First-principles data

According to r²SCAN, Cm6HfO12 (R-3) (at 300 K) has a cubic forces at classical thermal displacements percent of harmonic of 16, a four phonon percent of heat carrying phonons scattering of 4 and a tunnelling percent of conductivity of 7. At the r²SCAN level, ZnInCrS4 (Imma) (at 600 K) shows a cubic forces at classical thermal displacements percent of harmonic of 25, a four phonon percent of heat carrying phonons scattering of 11 and a tunnelling percent of conductivity of 7.